Computed values

HSE06 on r2SCAN+rVV10 geometries predicts that 2H-MoS2:Ta (P63/mmc, 12.5% Mo-site substitution, [Ta] = 2.3×10²¹ cm⁻³) (bulk layered host at its undoped r2SCAN+rVV10 lattice constants, regularly spaced neutral dopants, without spin-orbit effects) (remark: this method missed its lab check; the band is ill-defined at some k-points) has an optical effective mass of holes m*_opt of 0.826 m_e and an unscreened Drude plasma energy of 1.96 eV.
r2SCAN predicts that Ga-substituted SiGe (F-43m, 3.12% Ga occupancy on the Ge site, 7.3×10²⁰ cm⁻³) (neutral dopants arranged periodically in an ordered alloy, fixed undoped r2SCAN cell, without spin-orbit interaction) (remark: the same calculation in HSE06 missed its lab check) has an optical effective mass of holes m*_opt of 0.318 m_e and an unscreened Drude plasma energy of 1.78 eV.
LAK on r2SCAN geometries gives B-substituted SiGe (F-43m, 0.926% B occupancy on the Ge site, 2.2×10²⁰ cm⁻³) (neutral dopants arranged periodically in an ordered alloy, fixed undoped r2SCAN cell, without spin-orbit interaction) (remark: the same calculation in HSE06 missed its lab check) an optical effective mass of holes m*_opt of 0.307 m_e and an unscreened Drude plasma energy of 0.988 eV.
LAK on r2SCAN geometries gives Si3Ge (P-4m2) with Al on 12.5% of the Ge sites (1.5×10²¹ cm⁻³) (ordered alloy, periodic array of neutral dopants, at the undoped r2SCAN lattice, no spin-orbit coupling) (remark: the same calculation in HSE06 missed its lab check) an optical effective mass of holes m*_opt of 0.399 m_e and an unscreened Drude plasma energy of 2.28 eV.
HSE06 on r2SCAN geometries gives Si (Fd-3m) with Ga on 3.12% of the Si sites (1.5×10²¹ cm⁻³) (periodic array of neutral dopants, at the undoped r2SCAN lattice, no spin-orbit coupling) (remark: this method missed its lab check) an optical effective mass of holes m*_opt of 0.385 m_e and an unscreened Drude plasma energy of 2.36 eV.
TASK on r2SCAN+rVV10 geometries gives Te-site-doped 2H-MoTe2 (P63/mmc) with an atomic ratio As/(Te + As) of 2.08% (5.4×10²⁰ cm⁻³) (bulk layered host at its undoped r2SCAN+rVV10 lattice constants, regularly spaced neutral dopants, without spin-orbit effects) (remark: the same calculation in HSE06 missed its lab check; the mass is rough, as the band is strongly mixed; the sampled k-points may miss some valleys) an optical effective mass of holes m*_opt of 0.984 m_e and an unscreened Drude plasma energy of 0.870 eV.
LAK on r2SCAN geometries predicts that 3C-SiC (F-43m) with Ga on 3.7% of the Si sites (1.8×10²¹ cm⁻³) (periodic array of neutral dopants, at the undoped r2SCAN lattice, no spin-orbit coupling) (remark: the same calculation in HSE06 missed its lab check) has an optical effective mass of holes m*_opt of 0.790 m_e and an unscreened Drude plasma energy of 1.77 eV.
HSE06 on r2SCAN geometries predicts that Si3Ge (P-4m2) at a substitutional In doping level of 1.5×10²¹/cm³ (4.17% of Si positions) (ordered alloy, periodic array of neutral dopants, site beside 2 Si and 2 Ge, at the undoped r2SCAN lattice, site symmetry mm2, no spin-orbit coupling) (remark: this method missed its lab check; another form is close in energy, and other methods may prefer it; the mass is rough, as the band is strongly mixed) has an optical effective mass of holes m*_opt of 0.375 m_e and an unscreened Drude plasma energy of 2.35 eV.